DFT results

Compound; Space group; System; Theory; Cell volume per atom [Å^3/atom]
BaPtInSn2; Imm2; under biaxial strain of +0.8% in the (001) plane; GGA-PBEsol; 26.6
ordered In1.5Al1.5NAs2; P3m1; -; HSE; 21.0